Simulation summary

crystal, case, functional, remark, harmonic vibrational frequency [cm-1], ν̃_harm with H replaced by ²H [cm-1]
α-cristobalite SiO2(101) slab bearing 4.9 single silanols (≡Si-OH) per square nanometer of surface, "band of the torsion of OH bonded to Si (one mode per cell) at the reacting site after the step O-HfI3* + H → O-HfI2* + HI (earlier: HfI4 binds at O-H and loses I as HI), cell covering 1.6 square nanometres", r²SCAN+rVV10, such values missed their lab check in r2SCAN+rVV10; the product may have lower forms, 458, 334